At the PBEsol on HSE06 geometries level, the Si-Si pair (SiAl–SiAl) in α-Al<sub>2</sub>O<sub>3</sub> (R-3c) (charge -1, spin 1/2, about C3 symmetry, nucleus: Al with 6 O at 1.84 to 2.01 Å, 4.37 Å from the atom with the most spin, mean of 3 alike) (remark: this charge is never the stable one) shows a quadrupole coupling eQVzz/h of ²⁷Al of 2.97 MHz and a net spin on the atom (in its Voronoi cell) of 0.003 electrons. At the DD-PBE0 on HSE06 geometries level, the Ge-Si pair (GeAl–SiAl) in AlN (charge +1, spin 1/2, about Cs symmetry, nucleus: Al with 4 N at 1.88 to 1.90 Å, 3.16 Å from the atom with the most spin, mean of 2 alike) (remark: this charge is never the stable one; the sign means little, as η is near 1) shows a quadrupole coupling eQVzz/h of ²⁷Al of -2.26 MHz.